Simulation summary

Q: What does SevenNet-0 (machine-learned potential) give for orthorhombic MnFePtCo5 (space group Pmmm) (uniaxially strained by -3.6% along [001])?
A: The volume is 11.5 Å³/atom.